First-principles data

the equilibrium in water between reactants [TeO(HO2)2(OH)3]⁻ + H2O2 and products [TeO(HO2)3(OH)2]⁻ + H2O (ligand, in any protonation state: peroxide) was studied in ωB97M-V/SMD//B3LYP-D4 with no outer waters (remark: not checked against measurements, and ωB97M-V/SMD's mean absolute error on binding constants is 8.1 log units), where its log_10 K (25 °C) equals -3.5 and its ΔG°_rxn(25 °C) equals 19.9 kJ mol⁻¹. Within PBE0-D3(BJ)/SMD//B3LYP-D4 with no outer waters and a literature proton hydration energy, the aqueous equilibrium [Hf(OH)2(H2O)6]²⁺ + HSO4⁻ + H⁺ ⇌ [Hf(SO4)(H2O)7]²⁺ + H2O (ligand, in any protonation state: sulfate) (remark: not checked against measurements, and ωB97M-V/SMD's mean absolute error on binding constants is 8.1 log units) is found to have a log_10 K (25 °C) of 6.1.